{"compound": "SnPd₄Te₅", "space_group": "C2/m", "method": "r2SCAN+rVV10", "DOS at EF with SOC [per eV per atom]": 0.46}
{"compound": "Ga₅PtY", "space_group": "P4/mmm", "method": "r2SCAN", "DOS at EF with SOC [per eV per atom]": 0.35}